Computed values

Task: estimate the vdW-DF2 result for WCo₃ intermetallic [#123].
Answer: theoretical band gap 0.0 eV

Task: estimate the DFT-r2SCAN result for Y2TaN3O [Immm] (remark: doubtful).
Answer: CBM effective mass 0.26 m_0